First-principles data

LDA predicts that TaVSe5 [I4mm] (remark: doubtful: it includes the strain energy of another functional's geometry) has a formation enthalpy of -0.06 eV atom⁻¹.

PBE gives Tm4Fe3Al16 [P4/mmm] a formation enthalpy of -0.40 eV atom⁻¹.

PBE+U gives BaGe2V2O8 [P-3m1] a formation enthalpy of -2.38 eV atom⁻¹.

LAK gives Sn2Si3Ge5 [I-4m2] a formation enthalpy of 0.10 eV atom⁻¹.

PET-OMAD-S (machine-learned potential) predicts that Cd4CCl4 [I4/mmm] has a formation enthalpy of -0.32 eV atom⁻¹.

SevenNet-l3i5 (machine-learned potential) predicts that MgLaLuGe2 [Cmmm] has a formation enthalpy of -0.73 eV atom⁻¹.

LDA gives Al6N5P [P3m1] (remark: doubtful: it includes the strain energy of another functional's geometry) a formation enthalpy of -1.41 eV atom⁻¹.

SevenNet-l3i5 (machine-learned potential) predicts that MnFePt3Ni3 [P-4m2] has a formation enthalpy of -0.16 eV atom⁻¹.